Computed values

## Mg2ZnCl6 [I-42d, no. 122], species: H2O
r²SCAN results
energy release (−ΔE) on reactive uptake of H2O: 0.92 eV per molecule
gravimetric H2O uptake in the first step: 11.0 %

## InGaS3 [Cmc21, no. 36], species: H2O
r2SCAN+rVV10 results
energy release (−ΔE) on reactive uptake of H2O: 0.71 eV per molecule
gravimetric H2O uptake in the first step: 0.0 %

## Rb2SiF6 [Fm-3m, no. 225], species: H2O
r²SCAN results
energy release (−ΔE) on reactive uptake of H2O: 0.64 eV per molecule
gravimetric H2O uptake in the first step: 0.0 %